| Crystal | Space group | Method | Result |
|---|---|---|---|
| monoclinic ScNbO4 | #15 | r2SCAN shifted to the HSE06 gap | static refractive index n(0) 2.21; optical permittivity ε_opt 4.88; refractive index n (λ = 589 nm) 2.26; zero-frequency electronic birefringence Δn(0) 0.153; birefringence value (Δn) at λ = 589 nm 0.167; Abbe number Vd 32 |
| Ta2V4Ga3C3 | C2/c | r²SCAN | Vzz(Ta) 6.90 ×10²¹ V/m²; asymmetry parameter η of the Ta EFG tensor 0.13; magnitude of CQ(Ta) 529 MHz; highest Ta NQR frequency 113 MHz |
| cubic Sr6PuO8 | #225 | r2SCAN+U | μ_0M_s 0.17 T |
| tetragonal Rb3NiO2 | #92 | HSE | magnitude of the largest Ni magnetic moment within atomic spheres 0.91 μB |